| compound | space group | theory | remark | relative energy vs. R-3m ordering [meV/atom] |
|---|---|---|---|---|
| orthorhombic ordered Sc0.5Ga0.5N | Imma | PBE0 | doubtful: it includes the strain energy of another functional's geometry | 27.80 |